Computed values

crystal, case, theory, remark, energy relative to the polar Pca21 phase [meV per formula unit]
t-ZrO2 (space group P42/nmc) co-doped with 6.25% La and 3.12% Ce on cation sites plus 1.56% compensating V_O per O site, "stress-free, one quasi-random Zr29La2CeO63 cell", HSE06 on r2SCAN+rVV10 geometries, the same calculation in r2SCAN+rVV10 missed its lab check, 1.0